| crystal | space group | case | theory | wire-grid extinction ratio at 313 nm [dB] | wire-grid transmittance at 313 nm [%] |
|---|---|---|---|---|---|
| Cu2CdO4 | I4_1/a | gap: HSE06, wavelength: 313, period: 100, width: 30, height: 150 | Meep, on r2SCAN+U with the gap of HSE06 | 39.1 | 56 |